First-principles data

At the DFT (PBEsol) level, BeZn3Se4 [P-43m, no. 215] (-3% uniaxial strain along [001]) shows an orientationally averaged effective hole mass (harmonic average) of 0.322 m_0, an E_strain of 3.447 meV atom⁻¹ and a uniaxial stress σ (positive in tension) of -1.627 GPa.
According to DFT (PBEsol), KAlTe2 [P4_2/m, no. 84] (-1.5% biaxial strain in the (001) plane) has a conduction-band effective mass of 0.69 m_0.
At the DFT-LDA level, Hf2FePdP2 [P-4m2] shows an E_f of -0.9 eV atom⁻¹.
At the r2SCAN meta-GGA level, Rb4AuI2Cl [P-1, no. 2] shows an E_f of -1.5 eV atom⁻¹.
According to BEEF-vdW, Ti5NbCo6 [Immm, no. 71] has a volume per atom of 13 Å³ per atom.
According to r2SCAN meta-GGA, BaMgCu2P2 [P-3m1, no. 164] (+3% biaxial strain in the (10-10) plane) has a unit cell dimension c of 8.062 Å, a volumetric mass density of 4.991 g/cm^3, an average nearest-neighbor distance of 2.571 Å, a shortest center-to-vertex distance in the Cu coordination polyhedron of 2.342 Å, a longest Cu bond length in the first coordination shell of 2.391 Å and a relative change in the (10-10) interplanar spacing of -1.875 %.
At the DFT-LDA level, PbN3I [P2_1/m, no. 11] (remark: doubtful) shows an orientationally averaged effective hole mass (harmonic average) of 0.654 m_0.
At the DFT (PBEsol) level, Nb4Ga3 [P6/mmm, no. 191] shows an E_f of -0.3 eV atom⁻¹.